Calculated properties

| formula | space group | method | result |
|---|---|---|---|
| MoCo2 | Fd-3m | GGA-PBEsol | lowest q = 0 optical phonon frequency ν_opt (minus sign if imaginary) 38.67 cm⁻¹ |
| Co3 Ge1 | Pm-3m, #221 | WC | DOS within ~0.4 eV of E_F 1.630 states/eV per atom; spin polarization P close to the Fermi level -63.93 %; maximum spin magnetic moment on a single atom 1.061 Bohr magnetons |